amorphous fluorinated silicon oxide (SiOF) with 7 at.% fluorine (simulation cell Si₃₆F₈O₆₈), reaction Si-O + H2 → Si-H + H-O of one molecule with one Si-O bond, at one Si–O bond (1.62 Å) chosen for its low-lying transition state, where the attacked Si has 1 F and 3 O neighbors and the leaving O has 2 Si neighbors and a bond angle of 122° by r2SCAN+rVV10 (remark: barely checked against measurements; the glass is a bond-switching model; probably about 0.2 eV too low, to judge by coupled cluster on molecules) → transition state energy ETS (referenced to the free gas and pristine glass) 2.26 eV, activation barrier ΔE‡ referenced to the molecule's most stable precursor state at the bond 2.32 eV
fluorine-terminated m-ZrO₂(-111) with a F surface density of 18.0 nm⁻², reaction Zr* + 4 F* + THF(g) → Zr vacancy + ZrF4(THF)(g) at a top Zr atom (originally bonded to already come out onto the surface, 6.4 Å from its site, and has 6 F), reconstructed surface, 1.33 nm² cell by RPBE//r2SCAN+rVV10 (remark: not checked against measurements; the surface has many rebuilt forms, and lower ones may exist; the surface is metastable, as it has a lower form) → ΔE_rxn per atom removed (overall reaction) 0.42 eV
the gas-phase dissociation As2H4 → AsH2AsH + H, parent molecule: diarsane by PBE0-D3(BJ)//ωB97X-D3(BJ) (remark: not checked against measurements) → energy required to break the bond at T = 0 K 2.95 eV
amorphous SiO2 with 4.1 OH per nm², reaction O-H* + SiH3Me → O-SiH2Me* + H2 (first ligand exchange), 1.45 nm² cell by r2SCAN+rVV10 (remark: one patch of a glass that a learned potential made) → H-H distance at the transition state (a bond that the reaction forms) 1.03 Å, TS bond length of the new Si-O bond 1.84 angstrom, TS bond length of the new H-O bond 1.44 angstrom, O-H distance at the transition state (a bond that the reaction breaks, shorter of two) 1.06 Å, O-H distance at the transition state (a bond that the reaction breaks, longer of two) 1.18 Å, TS bond length of the scissile Si-H bond 1.72 angstrom
polar orthorhombic hafnium oxide [#29], Ba on the Hf site by r2SCAN → net atomic charge of Ba from Bader analysis, defect charge state 0 1.58 e, net atomic charge of Ba from Bader analysis, defect charge state -2 1.52 e
clean Mo(110) surface, H2 adsorbed on a full inhibitor layer of acetylacetone (enol) (bound by Hacac → C5H7O2* + ½ H2; 3.3 per nm²), A = 1.54 nm² per cell by transition-state theory on rev-vdW-DF2//r2SCAN+rVV10 (remark: r2SCAN+rVV10 missed its lab check on layers' densities and losses) → log10 k_des (k_des in s⁻¹) for desorption of the intact molecule at 150 °C 12.2, log10 k_des (k_des in s⁻¹) for desorption of the intact molecule at 250 °C 12.1, log10 k_des (k_des in s⁻¹) for desorption of the intact molecule at 350 °C 12.1, log10 k_des (k_des in s⁻¹) for desorption of the intact molecule at 450 °C 12.0
Σ9 (221)[1-10] symmetric tilt boundary in fcc Cu by r2SCAN (remark: not checked against measurements) → work of separation of the interface 2.66 J/m^2
the gas-phase reaction [MgI2]2 → 2 MgI2 by CCSD(T)//PBE0-D3(BJ) (remark: not checked against measurements) → enthalpy of dissociation at 298 K 141.5 kJ mol⁻¹
a single Pd adatom on Si(111), with one H on each top Si atom, including any reaction with the surface by r2SCAN+rVV10 (remark: this method missed its lab check; it reacts with the surface, and a lower structure may well be missing) → −E_ads, relative to the free atom (positive for stable adsorption) 3.53 eV
HfO2 on In-terminated InP(001), Hf atom (bonded to 6 O at 2.01 to 2.25 Å; 1.8 Å into the amorphous HfO2 from the interface) in a stack by HSE06 (remark: one small model of the interface) → ground-state IAO charge of Hf 1.57 e
an O vacancy near the interface of amorphous HfO2 on amorphous In2O3, 2.4 Å into the amorphous In2O3 from interface 1, total charge +2, reaction: H in the O vacancy + H on a nearby anion → the vacancy + H2 by HSE06 + transition-state theory with a kT/h prefactor (remark: one path at one site in one model; an end point may not be fully relaxed; may include a change elsewhere in the stack; not checked against measurements) → log10 k_−1 (k_−1 in s⁻¹, reverse step, ZPE-corrected) at 125 °C 9.6, log10 k_−1 (k_−1 in s⁻¹, reverse step, ZPE-corrected) at 400 °C 11.2
an isolated pair of neutral Cd and Hg atoms, lowest electronic state found, spin-unrestricted by scalar-relativistic MP2 (remark: unlike r2SCAN's) → difference between the numbers of majority- and minority-spin electrons at 1.5 Å 0.00
gaseous RuEt⁺, triplet, rearranged, cation of: ethylruthenium by B2GP-PLYP-D3(BJ)//ωB97X-D3(BJ) (remark: the singlet is spin-contaminated, so the true gap is probably about twice this) → electronic energy difference (singlet minus triplet) 0.36 eV
low-density amorphous InGaZnO₄ (4.75 g/cm³), Zn atom (bonded to 4 O; 3.59 Å from the defect) at an O vacancy holding one H (charge -1; as H on metal; the missing O was bonded to 2 In and 1 Zn; nearest metals In at 2.1 Å, In at 2.1 Å, Zn at 2.2 Å, Zn at 2.7 Å and Zn at 3.6 Å) by r2SCAN (remark: such values missed their lab check; a learned potential made the glass; metals trap two of the electrons, and in HSE06 such forms are almost never as stable as charge +1) → C_Q (e²qQ/h) of ⁶⁷Zn 11.5 MHz, ηQ 0.53
amorphous Ga-Zn oxide (Ga:Zn = 5:1), O atom (bonded to 3 Ga; to 2 Ga and 1 Zn without the defect; 3.87 Å from the defect) at an O vacancy holding one H (charge +1; as H on metal; the missing O was bonded to 2 Ga and 1 Zn; nearest metals Ga at 1.9 Å, Ga at 2.0 Å, Ga at 3.2 Å, Ga at 3.3 Å and Zn at 3.5 Å) by r2SCAN (remark: not checked against measurements; a learned potential made the glass; without the cell's charged background, about 0.2 eV higher per unit of positive charge; with the core hole its sign may differ) → O 1s binding energy shift in the initial-state approximation, relative to the O mean in the pristine film -0.36 eV, defect-induced initial-state shift in the O 1s binding energy of the same atom -0.38 eV
single Au adatom on a free-standing pristine 1T-PtS₂ monolayer by rev-vdW-DF2 on r2SCAN+rVV10 geometries (remark: not checked against measurements) → activation energy for penetration of the sheet from the site where it lands 2.41 eV
a-GaZnO (Ga:Zn = 1:1), O atom (bonded to 3 Ga; 3.15 Å from the defect) at an O vacancy (charge 0; the missing O was bonded to 2 Ga and 2 Zn; nearest metals Ga at 1.4 Å, Ga at 1.6 Å, Zn at 2.3 Å, Zn at 2.8 Å and Zn at 2.9 Å) by HSE06 on r2SCAN geometries (remark: such values missed their lab check; a learned potential made the glass) → nuclear quadrupole coupling constant C_Q of ¹⁷O 5.57 MHz
alpha-alumina, Ge on the Al site, -1 charge state, 1 × 10²⁰ defects per cm³, at 300 K within the relaxation time approximation, excluding scattering by free carriers by HSE06 (partly with r2SCAN force constants) + T-matrix and Boltzmann transport (remark: the same calculation in r2SCAN missed its lab check on dopants that give free carriers; the defect's scattering is probably a little low) → frequency below which phonons carry 50% of the heat 4.2 THz, cutoff phonon mean free path for 50% accumulation of κ_lat 43 nm
vacuum-separated Hf₀.₅Zr₀.₅O₂ (110) slab containing 8 cation layers and constructed from the monoclinic structure (space group P21/c), alternating Hf and Zr planes, 1 O per surface per 38 Å² cell replaced by 2 F each by r2SCAN+rVV10 (remark: not checked against measurements) → avg. bond length (cation layer no. 7 from the higher-vacuum-level surface) 2.134 angstrom, avg. bond length (cation layer no. 8 from the higher-vacuum-level surface) 2.078 angstrom
Al-doped HfO2/SiO2 on Si(001), Hf atom (bonded to 7 O at 2.09 to 2.34 Å; 4.9 Å into the amorphous HfO2 from the SiO2/HfO2 interface nearest the channel's upper face) in a stack by r2SCAN ΔSCF on HSE06 geometries (remark: atoms' shifts narrowly missed their lab check; one small model of the interface; a final state kept from drawing electrons into an empty level; the frozen core made Hf's shifts 21% too large in test molecules) → Hf 4f BE shift (reference: mean peak position inside the amorphous HfO₂ film) 0.07 eV
180° domain wall on the (31-40) plane in wurtzite MgSe, IDB* with kinks 3.5 u.c. apart, migration step = shift of the existing kinks, +3% biaxial strain ⊥ c by HSE06 on r2SCAN+rVV10 geometries (remark: not checked against measurements) → DW energy 58.2 mJ/m², domain-wall migration barrier per unit area 32.0 mJ/m²
gas-phase reaction Hf(CH3O)(MeCp)2(CH3) + HOSiH2OSiH2OH → Hf(OSiH2OSiH2OH)(MeCp)2(CH3) + CH3OH, second reactant: a molecular model of a pair of neighbouring silanols; surface modeled: silica by r2SCAN-D4//ωB97X-D3(BJ) (remark: not checked against measurements; a proton relay through the neighboring OH wasn't searched, and can be far lower) → enthalpic barrier at 298 K from infinitely separated reactants along the singlet reaction path -30.4 kJ mol⁻¹
fragmentation of an isolated Mo(C₂H₄)(CO)₃ molecule into Mo(C₂H₄)(CO)₂⁻ and CO upon electron attachment by B2GP-PLYP-D3(BJ)//ωB97X-D3(BJ) (remark: not checked against measurements) → thermodynamic threshold (T = 0 K) 0.93 eV
atomic C adsorbed on Al/Sc-terminated Al3Sc(111) precovered with 13.8 Al per nm², in-plane cell area 1.16 nm² by optB88-vdW//rev-vdW-DF2 (remark: the same calculation in rev-vdW-DF2 missed its lab check on clean surfaces) → formation energy w.r.t. CH₄(g) + H₂(g) 1.18 eV
Bi dopant at the coincidence-site-lattice interface between Cu(111) and two stacked graphene sheets, 0.66 nm² per solute atom, 12:13 coincidence of surface unit cells, 16.1° in-plane rotation, strain in graphene of -1.5% and -1.5% by RPBE+D4 (remark: not checked against measurements; an idealized interface, with no sites tried inside the graphene) → min E_seg vs. substitutional solute in bulk Cu (E_seg < 0: segregation favored) -2.19 eV
tantalum (Ta) [#229], freestanding [100]-oriented nanowire, 0.79 nm in diameter,, 9 atoms/cell, 300 K, I ∥ wire axis by RPBE on rescaled r2SCAN geometries (remark: not checked against measurements; functionals differ widely on its moments; its moments gain little, and may vanish with more k-points) → ballistic conductance G with a rigid -0.2 eV shift of the Fermi level 10.5 G₀, ballistic conductance G with a rigid -0.1 eV shift of the Fermi level 12.2 G₀, ballistic conductance G with a rigid +0.1 eV shift of the Fermi level 9.35 G₀, ballistic conductance G with a rigid +0.2 eV shift of the Fermi level 9.58 G₀
amorphous In-Ga oxide (In:Ga = 3:1), H atom (neighbours Ga at 1.68 Å (which has 4 O), In at 1.88 Å (4 O); nearest O at 2.43 and 2.44 Å) at an O vacancy holding one H (charge 0; as H on metal; the missing O was bonded to 2 In and 1 Ga; nearest metals In at 2.0 Å, In at 2.1 Å, In at 3.4 Å, In at 3.5 Å and In at 3.7 Å) by r2SCAN (remark: a learned potential made the glass; this form is never the stable one in HSE06) → spin-up minus spin-down s-electron count in the atomic PAW sphere 0.003 electrons
tungsten (W) [#229], Zr at a substitutional site by r2SCAN → relaxation volume V_rel calculated with a supercell of 216 lattice sites 4.4 Å3, shortest defect–W distance 2.79 angstrom, Q_Bader(Zr), defect atom 1.30 e
Hf2Si [I4/mcm], Hf-Si divacancy by r2SCAN (remark: not checked against measurements) → saddle-point volume minus initial-state volume for a jump along c -4.2 Å3, harmonic TST attempt frequency (Vineyard) for hops along c 95 THz, magnitude of the imaginary frequency at the saddle point along c 3.9 THz
hydroxylated hexagonal La2O3(0001), with 10.0 OH per nm², surface O atom (bonded to 2 H and 2 La; donating an H bond to O, donating an H bond to S; 0.1 Å above the adsorbate-free surface's top heavy atom) beside reacted EtSH (split into C2H5S (on La) and H (on O)), coverage 0.83 per nm² by r2SCAN ΔSCF on r2SCAN+rVV10 geometries (remark: its lab check passed, but had no case like this; one of several forms of this termination; the surface is metastable, as it has a lower form; the substrate's O line converged slowly; other products may be lower; a little less sure, as it converged slowly) → O 1s CLS relative to the substrate component 3.90 eV, core-hole screening contribution to the O 1s BE shift relative to the substrate signal 1.67 eV
otherwise clean Si(001)-(2×1) with a Ge top layer, reaction SiHCl2* → SiHCl* + Cl* (decomposition of an adsorbed fragment; the group's Cl moves to a surface Ge atom that is three or more bonds from its site, and its Si atom bonds to a surface Ge atom that is two bonds from its site) at the two atoms of one dimer (Ge-SiHCl2 and Ge-H), A = 2.36 nm² per surface cell by RPBE//r2SCAN+rVV10 (remark: not checked against measurements) → reaction energy for forming the product at the most favourable site found 0.06 eV
electron ionization of gaseous Al(CF₃)Cl₂ with neutral loss of AlCl₂ to leave CF₃⁺ and 2 free electrons by PBE0-D3(BJ)//ωB97X-D3(BJ) (remark: not checked against measurements) → thermodynamic threshold (T = 0 K) 12.12 eV